Calculated properties

Ti2Ag5 (I4/mmm) | HSE06 | N(E) within ~0.2 eV of E_F 0.270 states/eV per atom
triclinic Co1 Na4 O4 (#2), neutral vacancy on the Na sublattice (site 3 of 4), 36-atom cell, from the pure elements | N12 (remark: not the ground state; doubtful: it includes the strain energy of another functional's geometry) | formation energy 2.25 eV
rhombohedral Ge3 P1 S4 Y8 (#166), neutral native P interstitial, 32-atom cell, from the pure elements | LDA (remark: doubtful: it includes the strain energy of another functional's geometry) | formation energy 0.25 eV
tetragonal K2 O4 Pt1 Rb1(1 0 0) surface (#119), 15.8 Å film | r²SCAN+D3(BJ)-ATM | N(E) within ~0.2 eV of E_F 1.448 states/eV per atom
tetragonal Ag1 In2 Mn1 Te4 (#121), Re-for-Mn substitution, 1 in 4 | HSE12s | cell spin magnetic moment 15.07 μB | maximum site-projected spin moment 4.684 μB
tetragonal Bi1 Pd9 V2 (#123) | AM05 | N(E) within ~0.4 eV of E_F 0.938 states/eV per atom | spin polarisation near the Fermi level 58.58 % | maximum site-projected spin moment 1.337 μB
trigonal Pb6 S1 Se2 Te3 (#156), Br-for-Se substitution (site 2 of 2), 1 in 8 | PET-MAD-S 1.6 (machine-learned potential) | substitutional energy -0.22 eV
tetragonal Al1 Nb2 Sc1 (#123), Mg-for-Sc substitution, 1 in 8 | r²SCAN | substitutional energy 0.69 eV
K3ScTa2O9 (P-3m1), W substituting for Ta, 1 in 6 | r²SCAN | substitutional energy 0.20 eV
orthorhombic Br1 Cl3 Cs2 F2 Ge1 (#42) | HSE06 | average nearest-neighbor distance for bromine atoms 2.489 angstrom
rhombohedral Cu1 Ni1(10-11) surface (#166), 4.3 Å film | LDA (remark: doubtful: it includes the strain energy of another functional's geometry) | specific surface energy 2.84 J/m²
PbSnO3 (C2/m), (100) surface, 12.6 Å film | r²SCAN | electron affinity χ 4.28 eV
tetragonal Mg1 Rh2 Ta1(1 1 0) surface (#123), 6.4 Å film | HSE06 | theoretical energy band gap 0.00 eV
rhombohedral Ir1 Pt1 Te6(10-10) surface (#148), 9.4 Å film | HSE06 (remark: doubtful: it includes the strain energy of another functional's geometry) | specific surface energy 0.49 J/m²
hexagonal plutonium trichloride (PuCl3) (#176), (0001)-oriented surface, 8.3 Å film | MS0 (remark: doubtful) | work function Φ 5.27 eV
HfZrTa2Ge2 (I4mm), neutral Zr-on-Ta antisite, 30-atom cell | WC | N(E) within ~0.4 eV of E_F 0.534 states/eV per atom
monoclinic Cd1 Ga1 In1 Se2 Te2 (#5), S-for-Se substitution, 1 in 10 | HSE06 | theoretical widest DOS gap near the Fermi level E_F 1.823 eV | theoretical energy of the lowest unoccupied state relative to the highest occupied state 1.823 eV
Ru2Rh2Co3 (R3m), (11-20) surface, 6.5 Å film | vdW-DF2 | work function Φ 4.84 eV
tetragonal Fe2 Mn1 Pt1(1 0 0) surface (#139), 3.6 Å film | PBEsol+DMFT (remark: not the ground state) | largest persistent d-electron local moment in the paramagnet 4.036 μB | instantaneous d-shell moment (maximum over sites) 4.106 μB
CaAuBi2 (I4/mmm), (100) surface, 7.0 Å film | HSE06 | theoretical energy band gap 0.00 eV
monoclinic Ge2 Sb2 Se1 Te4(0 1 0) surface (#8), 5.9 Å film | r²SCAN | VBM depth below vacuum 4.76 eV
hexagonal Ce2 Fe12 P7 (#174), Se-for-P substitution (site 1 of 3), 1 in 14 | LDA | N(E) within ~0.4 eV of E_F 1.008 states/eV per atom | spin polarisation near the Fermi level 1.29 % | cell spin magnetic moment 2.017 μB | maximum site-projected spin moment 0.587 μB
hexagonal Cu1 La1 Mg1 (#189), neutral vacancy on the La sublattice, 27-atom cell, from the pure elements | r²SCAN+SOC (remark: doubtful: it includes the strain energy of another functional's geometry) | formation energy 2.47 eV
orthorhombic Ir1 Sn1 Y1 (#62) | PBEsol | E_f -0.85 eV/atom